DFT results

r2SCAN meta-GGA predicts that Ba2NiIrZn6 (R-3m) has a heat of formation of -0.32 eV/atom.
r2SCAN meta-GGA predicts that La2Ir4InGa3 (P-4m2) has an average QTAIM atomic volume of La of 20.8 Å3, an average QTAIM atomic volume of Ir of 24.0 Å3, an average QTAIM atomic volume of In of 17.6 Å3 and an average QTAIM atomic volume of Ga of 13.7 Å3.
r2SCAN with spin–orbit coupling gives FrAuH3 (I4/mmm) an energy separation of the spin-split valence bands of 0.00 meV, a valence-band spin-splitting strength α_v of 0.00 eV Å, a spin splitting of the conduction band of 0.00 meV and a spin-splitting strength α in the conduction band of 0.00 eV Å.
HSE06 hybrid DFT predicts that CsCl-type KCl has a calculated bandgap of 6.52 eV. When KCl (Fm-3m) is measured, the band gap is 8.7 eV (single crystal, direct).
r2SCAN with spin–orbit coupling gives C36H22F10 (P-1) an energy separation of the spin-split valence bands of 0.00 meV, a valence-band spin-splitting strength α_v of 0.00 eV Å, a spin splitting of the conduction band of 0.00 meV and a spin-splitting strength α in the conduction band of 0.00 eV Å.
r2SCAN meta-GGA predicts that Co3Ir2Pt2 (C2/m) has a plasma frequency of 4.00 eV, an RMS Fermi velocity of 3.11 ×10⁵ m/s, an electrical resistivity times electron MFP of 10.8 ×10⁻¹⁶ Ω m², an ω_p,min of 3.88 eV, a Drude plasma energy (maximum over directions) of 4.22 eV and a product of resistivity and electron mean free path along the most favourable axis of 10.0 ×10⁻¹⁶ Ω m².
r2SCAN meta-GGA gives Li2Tl (Cmcm) a Tl 6s partial density of states at the Fermi level per eV per Tl atom of 0.038 and a Tl 6p partial density of states at the Fermi level per eV per Tl atom of 0.66.
r2SCAN+rVV10 predicts that As2P (C2/m) has a 4s-projected electron count per As site in the occupied bands of 1.8, an occupied As 4s band centre relative to the VBM of -10.32 eV, a 4p-projected electron count per As site in the occupied bands of 3.2, an occupied As 4p band centre relative to the VBM of -3.41 eV, a 3p-projected electron count per P site in the occupied bands of 3.3 and an occupied P 3p band centre relative to the VBM of -3.48 eV.
r2SCAN meta-GGA gives SmCuTeS (Pbca) a Cu–S nearest-neighbor distance of 2.29 Å, a Cu–Te nearest-neighbor distance of 2.58 Å and a Sm–S nearest-neighbor distance of 2.82 Å.
r2SCAN meta-GGA predicts that Ta5Mo4 (P-3m1) has a heat of formation of -0.18 eV/atom.
r2SCAN meta-GGA gives CaCu6O8 (Fm-3m) a mean atoms-in-molecules (AIM) charge on Ca of 1.58 e, a mean atoms-in-molecules (AIM) charge on Cu of 1.15 e and a mean atoms-in-molecules (AIM) charge on O of -1.06 e.
HSE06 hybrid DFT gives Ba2InSe4 (P-1) a calculated minimum direct energy gap of 1.99 eV and a calculated E_gap with SO coupling of 1.96 eV.